* BiTlF$_{6}$ [R$\bar{3}$]: r2SCAN volume 16.6 A^3/atom
* TiZnBi$_{2}$O$_{6}$ [Cm]: HSE06 theoretical direct gap E$_{g}$^dir 3.87 eV
* FeLiF$_{3}$ [Fddd]: r²SCAN+U volume 11.2 A^3/atom
* RbMnFeS3 [C2221], compare: mixture: PBE against the same mixture energy above the competing phase assemblage with the Perdew-Burke-Ernzerhof functional -39 meV/atom
* RbNaTeO3 [P63]: PBE net magnetization 0.00 μ_B/atom
* LiAuGeO4 [C2/c]: HSE06 theoretical E$_{gap}$ 2.91 eV
* TaSeBr [C2/m]: HSE06 theoretical E$_{gap}$ 0.84 eV
* Li4CaMgO4 [P-3m1]: HSE06 theoretical direct gap E$_{g}$^dir 6.08 eV